Calculated properties

We ran r²SCAN+rVV10 on a zero-bias junction of FE Hf$_{0.5}$Zr$_{0.5}$O$_{2}$(001) (Pca2_1) with Ta-terminated TaC(111) on both sides (8 cation planes thick, ordered alloy, rock-salt TaC strained to fit the film, abrupt single-domain model, polarization counted from cubic fluorite, polarized from bottom to top, with one O moved from the film's outermost layer into the electrode at the top interface, one per 79 Å², neutral cell) (remark: not checked against measurements; an electrode reconstructed; the defect may be spread over several sites) and found that its number of electrons that the defect gives the bottom electrode's own atoms (Bader) is 0.10, its number of electrons that the defect gives the top electrode's own atoms (Bader) is -0.26, its Bader charge of the moved O is -1.38 e and its depth of the moved O past the electrode's first metal plane is 1.32 Å.

When a ferroelectric Pca2_1 Hf$_{0.5}$Zr$_{0.5}$O$_{2}$(001) film sandwiched between Au(111) electrodes under short-circuit conditions (8 cation planes thick, ordered alloy, fcc Au strained to fit the film, abrupt single-domain model, polarization counted from cubic fluorite, polarized from bottom to top, with one O moved from the film's outermost layer into the electrode at the top interface, one per 79 Å², neutral cell) is calculated with r²SCAN+rVV10 (remark: not checked against measurements; an electrode reconstructed; the defect may be spread over several sites), the number of electrons that the defect gives the bottom electrode's own atoms (Bader) is 0.02, the number of electrons that the defect gives the top electrode's own atoms (Bader) is 0.06, the Bader charge of the moved O is -0.87 e and the depth of the moved O past the electrode's first metal plane is 1.63 Å.